DFT results

With r²SCAN, we obtain for half-Heusler MgPtSb (space group F-43m) a formation enthalpy of -0.79 eV per atom.
Calculations on HfO6V2 (space group Pmn21) with r2SCAN+U yield a volume of 10.7 Å^3/atom.